1. hexagonal gallium(III) nitride, nearest-neighbor Mn_Ga–Cd_Ga pair, charge +1, spin 1, about Cs symmetry, nucleus: Ga with 4 N at 1.88 to 2.05 Å, 3.26 Å from the atom with the most spin, mean of 2 alike: PBEsol on HSE06 geometries (remark: the isotropic part lacks core polarization) ⁶⁹Ga isotropic hyperfine coupling 23.2 MHz, axial hyperfine coupling constant b of ⁶⁹Ga (with A∥ = a + 2b) 2.07 MHz